1. Ca3Ga4Si2, (110) film, about 8 Å thick (on the ordered crystal's own axes), with Y for the outermost Ca: LDA work function 4.33 eV
2. Ba2AgO4 [I4/mmm], (001) face, 12.9 Å thick layer: r²SCAN work function 3.52 eV
3. AgInBi [Immm], (100) face, 8.3 Å thick layer: GGA-PBEsol work function 4.19 eV
4. ordered Hf0.5Zr1.5Pd [P4mm], (110) face, 9.3 Å thick layer: WC work function 3.81 eV
5. BaCo2B2 [I4/mmm], (100) surface, 12.6 Å film: r²SCAN work function 3.38 eV
6. TiMoSn [I4/mmm], (110) face, 6.7 Å thick layer: r²SCAN work function 4.46 eV
7. PtPd4 [I4/m], (110) face, 8.7 Å thick layer: r²SCAN work function 4.84 eV
8. Co3Pd2Ni3 [R3m], (11-20) surface, 5.1 Å film: GGA-PBEsol work function 4.64 eV